{"compound": "diffusion of the pair of substitutional Al and a vacancy on Si sites along the (113) twin boundary in C54 TiSi2", "system": "a, b, c in order of increasing length", "method": "RPBE", "remark": "not checked against measurements", "ΔE_seg (reference: same defect in bulk TiSi2, negative = segregation favored) [eV]": -2.29}